With DFT-r2SCAN, we obtain for a neutral Co vacancy (site 4 of 7) in Co13Ni3 [Amm2] (32-atom cell, Ni-rich) a formation energy of 1.73 eV.